Calculated properties

The etch step *Ga + *AsH2 + HF(g) → *Ga-F + AsH3(g) (HF turning AsH2 into AsH3, with its F going to Ga; once the site has reacted with 2 HF) on clean In0.5Ga0.5As(110) (1.46 nm² surface cell) was studied in RPBE//r²SCAN+rVV10 (remark: not checked against measurements; a better way to the gas may need less; a higher saddle may lie on the way; the alloy is an ordered stand-in; the saddle covers only a later part of the step), where its overall barrier (largest rise from any state to a later one, desorption included) equals 0.67 eV.
The reaction O-H* + SiCl4 → O-SiCl3* + HCl (first ligand exchange) on wurtzite-phase ZnO(10-10) carrying 3.0 terminal OH/nm², 3.0 bridging OH/nm² and 3.0 H2O/nm² (1.34 nm² surface cell) was studied in RPBE//r²SCAN+rVV10 (remark: r2SCAN+rVV10 missed its lab check on barriers; a barrierless path may exist; a higher saddle may lie on the way; a lower path may exist; a surface atom is also pulled from its site; the path ends above the lowest product, and the step's own rise may be far lower; the saddle covers only part of the step), where its overall barrier (largest rise from any state to a later one, desorption included) equals 2.02 eV.
Within BEEF-vdW on rescaled rev-vdW-DF2 geometries, H diffusion from a deeper to a shallower site at Si/Ti-terminated Ti5Si3(0001) (H areal density 2.1 nm⁻², from the energetically preferred site 2.15–4.3 Å below the surface to that in the top 2.15 Å) (remark: not checked against measurements) is found to have an overall barrier (without zero-point energy) of 0.41 eV.
inward diffusion of H at the Al-terminated γ-TiAl(110) surface (indices of the four-atom cell, the most weakly bound atom of an adsorbed layer of 10.2 H atoms/nm² (7 per cell), with the others left on the surface, from its most stable site on the surface to that up to 2.15 Å deep) was studied in RPBE on rescaled rev-vdW-DF2 geometries (remark: not checked against measurements), where its overall barrier (without zero-point energy) equals 1.12 eV.
Within rev-vdW-DF2, outward hopping of H at the Si termination of ZrSi2(021) (axes c < a < b, the most weakly bound atom of an adsorbed layer of 9.8 H atoms/nm² (6 per cell), with the others left on the surface, from its most stable site up to 2.58 Å deep to that on the surface) (remark: not checked against measurements) is found to have an overall barrier (without zero-point energy) of 0.23 eV, a zero-point correction to the barrier of -0.03 eV and a rate prefactor (300 °C) of 9.2e+12 s⁻¹.
The reaction O-H* + TaCl5 → O-TaCl4* + HCl (first ligand exchange) on hydroxylated alpha-Al2O3 (0001) surface with 15.3 bridging OH groups per square nanometre (1.37 nm² surface cell) was studied in RPBE//r²SCAN+rVV10 (remark: r2SCAN+rVV10 missed its lab check on barriers; a lower path may exist; the path ends above the lowest product, and the step's own rise may be far lower), where its overall barrier (largest rise from any state to a later one, desorption included) equals 0.60 eV.
Within r²SCAN+rVV10, the reaction O-H* + ZrCp(NMe2)3 → O-Zr(NMe2)3* + CpH (first ligand exchange) on α-cristobalite SiO2(101) surface with 4.9 single silanol groups/nm² (1.63 nm² supercell) (remark: this method missed its lab check on barriers; a barrierless path may exist; a higher saddle may lie on the way; includes a rearrangement after desorption) is found to have an overall barrier (largest rise from any state to a later one, desorption included) of 0.83 eV.
Within rev-vdW-DF2//r²SCAN+rVV10, the ligand transfer F* + AlCl(CH3)2 → CH3* + AlFCl(CH3), which hands CH3 to a top Zr atom (originally bonded to 6 F; already with 1 CH3 in place of as many F) on β-ZrF4(100) (1.54 nm² cell) (remark: r2SCAN+rVV10 missed its lab check on barriers; a barrierless path may exist; a higher saddle may lie on the way; a lower path may exist; the barrier may be largely the molecule's release from another site; the product has a lower form) is found to have an overall barrier (largest rise from any state to a later one, desorption included) of 2.32 eV.